The band of the bend of CH bonded to two C and Ru (mixed with the C-C stretch of CH bonded to two C and Ru; the 4th highest in wavenumber of 6 such; 2 modes per cell) at the reacting site before the step O-Ru(C5H5)(CO)2* + H2O → O-Ru(OH)(CO)2* + CpH (earlier: RuCpEt(CO)2 binds at O-H and loses Et as C2H6) on hydroxylated α-cristobalite SiO2(101) (single silanols, 4.9 OH/nm²) (lateral cell size 1.6 nm²) was studied in rev-vdW-DF2 (remark: such values missed their lab check in r2SCAN+rVV10), where its harmonic wavenumber (intensity-weighted mean) equals 1000 cm-1.